Calculations on a neutral V vacancy in ScVO4 in P2/c (48-atom cell) with hybrid DFT (HSE06) yield a mean outward shift of the defect site's first shell of neighbours of 0.072 Å and a largest shift of a host atom of 0.287 Å. Calculations on a neutral Rh vacancy defect (next to 12 Rh) in MoRh$_7$ in Fm$\bar{3}$m (simulation box of 32 atoms) with DFT (r2SCAN) yield a mean outward shift of the defect site's first shell of neighbours of -0.009 Å and a largest shift of a host atom of 0.009 Å. Calculations on neutral Pd on the Si site in Mg$_2$Pd$_3$Si in R$\bar{3}$m (simulation box of 24 atoms) with DFT (r2SCAN) yield a mean outward shift of the defect site's first shell of neighbours of 0.149 Å and a largest shift of a host atom of 0.199 Å. Calculations on a neutral W vacancy defect in W$_2$Ir$_9$Ni in P4/mmm (simulation box of 48 atoms) with DFT (r2SCAN) yield a mean outward shift of the defect site's first shell of neighbours of -0.007 Å and a largest shift of a host atom of 0.063 Å.